First-principles data

DFT (PBEsol) run on orthorhombic Co6Rh3Pd [Amm2] finished: energy of mixing from Rh2Co3 and Pd2Co3 in the I4/mmm structure = 21.65 meV/atom, Poisson's ratio (Hill average) = 0.290, longitudinal speed of sound in a polycrystal = 6.086 km/s, transverse speed of sound in a polycrystal = 3.309 km/s, elastic Debye temperature = 481.7 K